{"formula": "La2Si2O7 glass", "case": "reaction Si-O + CH3OH → Si-OCH3 + H-O of one molecule with one Si-O bond, at one 1.63 Å bond picked for a low transition state and for a low product, with the attacked Si bonded to 4 O, and the leaving O to 1 Si and 2 La at angles of 100° and 130° to the bond, with the molecule beside it, before it reacts", "xc": "r2SCAN+rVV10", "remark": "a learned potential made the glass; other bonds change too", "d(Si–O) between the attacked and leaving atoms [Å]": 1.63, "d(Si–O) between the attacked atom and the O from the molecule [Å]": 3.37, "separation of the migrating hydrogen from the molecule-derived oxygen [Å]": 0.99, "distance d(O–H) between the leaving and transferred atoms [Å]": 1.82}
{"formula": "Si40O70 model of amorphous SiOₓ with x = 1.75", "case": "reaction Si-O + HCl → Si-Cl + H-O of one molecule with one Si-O bond, at one 1.65 Å bond picked for a low transition state, with the attacked Si bonded to 3 O and 1 Si, and the leaving O to 2 Si at an angle of 135° to the bond, with the molecule beside it, before it reacts", "xc": "r2SCAN+rVV10", "remark": "the glass is a bond-switching model", "d(Si–O) between the attacked and leaving atoms [Å]": 1.65, "d(Si–Cl) between the attacked atom and the Cl from the molecule [Å]": 3.61, "separation of the migrating hydrogen from the molecule-derived chlorine [Å]": 1.30, "distance d(O–H) between the leaving and transferred atoms [Å]": 2.90}